At the r2SCAN+rVV10 level, a rearranged form of amorphous Si3N4 with F and NH, after adsorbing 6.9 HF per nm² (1.16 nm² surface cell) (remark: a rebuilt layer, which a real surface needn't reach; one patch of a glass that a learned potential made) shows a number of broken back bonds in the cell of 13.
At the r2SCAN on HSE06 geometries level, Ca on Al's site next to Hf on Al's site in alpha-Al2O3 (R-3c) (charge +1, spin 1/2, about C1 symmetry, nucleus: Ca with 6 O at 2.06 to 2.41 Å, part of the defect, 4.07 Å from the atom with the most spin) (remark: the isotropic part lacks core polarization) shows an isotropic ⁴³Ca hyperfine coupling a of -10.2 MHz and an axial ⁴³Ca hyperfine coupling b (A∥ = a + 2b) of -3.85 MHz.
According to optB88-vdW//rev-vdW-DF2, the conversion of surface-bound SiH4 to surface-bound SiH3 and one H adatom on Ir(111) with acac preadsorbed at an areal density of 1.9 nm⁻² (1.61 nm² cell, acac: acetylacetonate) (remark: the same calculation in rev-vdW-DF2 missed its lab check on clean surfaces' barriers; a bond is so stretched that an adsorbate may be little more than its pieces; the path may rise further; only an estimate, as no saddle converged) has a reverse activation barrier from the separately adsorbed products of 2.21 eV.
At the ωB97M-V/SMD//B3LYP-D4 level, the aqueous cleavage of the In-Sb bond of InCl2(H2O)-SbH2 (a cluster model of InSb) by HF (3 further explicit waters, etchant at 1 mol/L, an alternative to the lowest path found, a path on which the metal first binds the new group) (remark: this method missed its lab check; the vibrations don't confirm a saddle; the metal has fewer neighbors than in many solids, so may react far more easily than its film; the metal may hold too few waters; ωB97M-V's barriers on metals are below measured ones) shows a Gibbs energy barrier at 25 °C (largest rise from the reactants or any minimum reached first) of 107.0 kJ/mol.
At the optB88-vdW//rev-vdW-DF2 level, an adlayer of CH3C on Al/Cu-terminated θ-CuAl2(101) (1.41 nm² cell) (remark: not checked against measurements) shows a mean formation energy per adsorbate (0.7 per nm², against CH4(g) and H2(g)) of 2.39 eV.
According to PBE0-D4//rev-vdW-DF2, solid Ti(OCH2tBu)2(C6H6NO)2 (C6H6NO has SMILES [O-]Cc1ccccn1) (molecular crystal (Cc, 2 f.u. per primitive cell)) (remark: the same calculation in rev-vdW-DF2 missed its lab check on differences between like compounds) has a static sublimation energy (no vibrations) of 159.0 kJ/mol, a sublimation enthalpy at 298 K (estimated as the static energy minus 2RT) of 154.1 kJ/mol and a D4 dispersion part of the static sublimation energy of 158.1 kJ/mol.
At the r²SCAN level, interstitial H in amorphous In-Sn oxide (In:Sn = 9:1) (153-atom sample no. 4) (remark: a learned potential made the glass; the activation energy is too high, to judge by measurements on In-Ga-Zn oxides) shows a long-range migration barrier from the deepest site (charge +1) of 1.19 eV.
According to r2SCAN+rVV10 with HSE06 band edges, the Mn interstitial (Mn_i) in Bi3SbTe6 (R-3m) (chemically ordered alloy, growth conditions giving the lowest formation energy, Δμ(Mn) = -1.04 eV with respect to elemental Mn) (remark: a lower state may be missing; not checked against measurements) has a formation energy with Fermi level at valence band top (charge +2) of 0.02 eV and a formation energy with Fermi level in mid gap of 0.72 eV.
At the rev-vdW-DF2 level, a vertical stack of monolayer PtSe2 (top) and polar monolayer CuInP2Se6 (bottom) (polar dipole away from PtSe2 → toward PtSe2, √3×√3 on 1×1 rotated 30°, polar layer strained) (remark: not checked against measurements; sensitive to the choice of valence shells) shows a change in energy of -0.56 meV/Å².
According to optB88-vdW//rev-vdW-DF2, AlClI2* → AlI2* + Cl* on the Al-terminated Ni2Al3(10-11) surface (remark: the same calculation in rev-vdW-DF2 missed its lab check) has an activation barrier from the adsorbed reactant of 0.42 eV and an energy of the transition state relative to the gas-phase reactant of -2.52 eV.
At the BEEF-vdW on rev-vdW-DF2 geometries level, an ordered monolayer of the thiol C7H8S (R-SH → RS* + ½ H2, R = benzyl) on clean Mo(110) (surface density 4.09 molecules per nm², 2 in each cell) (remark: this kind of calculation missed its lab check; such changes were mostly too negative) shows a change in work function on coating of -1.32 eV.
According to rev-vdW-DF2, an ordered monolayer of the thiol C4H10S (R-SH → RS* + ½ H2, R = butyl) on clean Al(111) (surface density 4.84 molecules per nm², 1 in each cell) (remark: this kind of calculation missed its lab check; such tilts were far too large) has a tilt of the tails from the surface normal of 35 degrees.
According to r2SCAN on r2SCAN+rVV10 geometries, a surface F atom (bonded to Al, and to Zr of the adsorbate; 0.1 Å below the adsorbate-free surface's top heavy atom; one of 2 alike) beside intact adsorbed ZrCl4 on AlN(0001), with three F for every four top Al atoms (coverage 1.00 per nm²) (remark: the slab has an unscreened polarization field; a bond of the surface opens) has a Bader charge of F (ground state) of -0.84 e, a Bader charge of F (with the core hole, counting its charge) of -0.06 e and a range of the initial-state F 1s shifts over the like atoms (highest less lowest) of 0.06 eV.
According to HSE, an O vacancy with added S near the interface of amorphous SiO2 on amorphous InGaZnO4 (0.3 Å into the amorphous SiO2 from interface 1) (remark: one site in one model; shallow levels aren't counted; the passivant doesn't stay bonded at the defect; includes a wider rearrangement of the stack; a more oxidized form may be more stable; a charge that is stable in HSE06 wasn't tried in r2SCAN; its depth differs with its charge) has a stable charge with the Fermi level at the VBM of amorphous InGaZnO4 of 5 e and a stable charge with the Fermi level at the CBM of amorphous InGaZnO4 of 0.00 e.
According to r2SCAN on r2SCAN+rVV10 geometries, a surface Pd atom (bonded to H and 9 Pd; level with the adsorbate-free surface's top heavy atom; one of 6 alike) beside reacted SiH3(NiPr2) (split into C6H14NSi (on Pd) and 3 × H (on Pd)) on clean Pd(111) (adsorption density 0.95 nm⁻²) (remark: other products may be lower) has a Bader charge of Pd (ground state) of -0.02 e, a Bader charge of Pd (with the core hole, counting its charge) of 0.18 e and a range of the initial-state Pd 3d5/2 shifts over the like atoms (highest less lowest) of 0.11 eV.
At the rev-vdW-DF2 level, boron diffusion from below toward the Cu(110) surface (boron at 1.8 atoms per nm², moving from its lowest energy minimum at depths of 2.15 to 4.3 Å to its lowest at depths up to 2.15 Å) (remark: not checked against measurements) shows an overall barrier (without zero-point energy) of 0.42 eV, a zero-point correction to the barrier of -0.05 eV and a rate prefactor (300 °C) of 1.1e+13 s⁻¹.
According to PBEsol on HSE06 geometries, the Si-vacancy pair (SiGa–VP) in 3C-GaP (charge -1, spin 1/2, about C1 symmetry, nucleus: Ga with 3 P at 2.40 to 2.55 Å and 1 Ga at 2.69 Å, 3.45 Å from the atom with the most spin) (remark: a lower, rearranged state exists) has a net spin on the atom (in its Voronoi cell) of 0.047 electrons.
According to r2SCAN on HSE06 geometries, the La-Si pair (LaZr–SiHf) in ordered Hf0.5Zr0.5O2 (Pc) (polar orthorhombic phase, Hf and Zr in alternate (001) planes, charge 0, spin 1/2, about C1 symmetry, nucleus: O with 2 Hf at 2.09 to 2.22 Å, 1 O at 2.19 Å and 1 Zr at 2.20 Å, 2.19 Å from the atom with the most spin) (remark: a lower, rearranged state exists) has a quadrupole coupling eQVzz/h of ¹⁷O of -4.39 MHz and a net spin on the atom (in its Voronoi cell) of 0.359 electrons.
According to r2SCAN with semicore states, an O atom (bonded to 2 Ga and 1 Zn at 1.83 to 1.91 Å) in a-Ga-Zn-O (cation ratio Ga:Zn = 1:2) (sample 5, generated by quenching, no defect introduced) (remark: such values missed their lab check; a learned potential made the glass) has a quadrupole coupling C_Q of ¹⁷O of 5.84 MHz.
At the ωB97M-V/C-PCM//B3LYP-D4 level, the aqueous cleavage of the Si-H bond of Si(OSiH3)2(SiH3)-H (a cluster model of silicon's native oxide) by acid hydrolysis with H3O⁺ (3 further explicit waters, etchant at 1 mol/L, direct path with no adduct) (remark: this method missed its lab check; probably too high, as the hydronium must stay beside the bond) shows a Gibbs energy of the reactant complex relative to the separated reactants (25 °C) of 49.4 kJ/mol, a Gibbs energy of the transition state relative to the separated reactants (Si-O forms, Si-H breaks and 3 H transfers, 25 °C) of 127.5 kJ/mol and a Gibbs energy of the product complex relative to the separated reactants (25 °C) of -40.8 kJ/mol.
According to ωB97M-V/C-PCM//B3LYP-D4, the reaction of the F⁻ anion with Ga(OH)2(H2O)–OGa(OH)2(H2O) (model compound for Ga2O3) that cleaves the Ga–O linkage in water (3 extra explicit H2O, [etchant] = 1 M, incoming ligand coordinates to the metal first) (remark: this method missed its lab check; includes the metal's uptake of water; the metal may hold too few waters; forms with a further bridge, which can be much lower, were left out) has a Gibbs energy of the first transition state relative to the separated reactants (Ga-F forms, 25 °C) of -1.2 kJ/mol.
According to rev-vdW-DF2, *CH3CHCHC(CH3)O → *CH3CCHC(CH3)O + *H on the Al/Ru-terminated RuAl(110) facet (remark: this method missed its lab check) has an activation barrier from the adsorbed reactant of 0.58 eV and an energy of the transition state relative to the gas-phase reactant of -1.87 eV.
According to ωB97X-D3(BJ), an intermediate of the gas-phase ligand exchange Ir(CH2CHCHCH2)Cp + AlCl3 → Ir(CH2CHCHCH2)Cl + AlCpCl2 (singlet, with both the old and the new bonds) has an entropy at 298 K and 1 bar relative to the separated reactants of -168.0 J/(mol K) and a total Hirshfeld charge on the first reactant's atoms of 0.23 e.
At the LDA level, germanium-doped tetragonal-phase Hf0.75Zr0.25O2 (P42/nmc), doping level 3.12% of cation sites (stress-free, Hf23Zr8GeO64 SQS supercell, one configuration) (remark: the same calculation in r2SCAN+rVV10 missed its lab check) shows an energy relative to the polar Pca21 phase of 22.4 meV per formula unit.